hexagonal EuCuSb (space group P63/mmc) was studied in r2SCAN meta-GGA, where its bulk modulus equals 56 GPa.
Within r2SCAN meta-GGA, monoclinic WMo4Al (space group C2/m) is found to have a bulk modulus of 243 GPa.
CoFe2Se4 (space group C2/m) was studied in r2SCAN meta-GGA, where its bulk modulus equals 30 GPa.
orthorhombic Zr2Pd3Pt3 (space group Pmmm) was studied in r2SCAN meta-GGA, where its bulk modulus equals 213 GPa.
Within r²SCAN+U, CrV3O9 (space group C2/c) is found to have a bulk modulus of 44 GPa.
Within r2SCAN meta-GGA, Sc2Ge2O7 (space group Fd-3m) is found to have a bulk modulus of 235 GPa.
Within r2SCAN meta-GGA, tetragonal Ba5MgAg4 (space group P4/mmm) is found to have a bulk modulus of 23 GPa.
Within r2SCAN meta-GGA, monoclinic CaFe3N3 (space group P21/m) is found to have a bulk modulus of 103 GPa.